First-principles data

compound & symmetry & case & functional & result \\
\hline
hexagonal Li2AgP & #194 & - & PET-OMat-S (machine-learned potential) & volume 15.6 A^3/atom \\
orthorhombic TaWGeSi3 & #38 & Sn dopant on a Si site (Sn_Si) (next to 5 Si, 2 Ta and 3 W), substitution level 1/18 & GGA-PBEsol & a 4.635 Å; lattice parameter b 4.633 Å; c-axis lattice parameter 8.106 Å; average bond length at the dopant site (10 nearest neighbors) 2.761 Å; relative change in volume per atom 1.757 % \\
rock-salt LaSb(001) surface & - & film thickness 13.1 Å & r2SCAN+D4 & surface energy γ 0.62 J m⁻² \\
rhombohedral Ga5P4As(11-20) surface & #160 & film thickness 7.8 Å & GGA-PBEsol & electron affinity (EA) 4.21 eV \\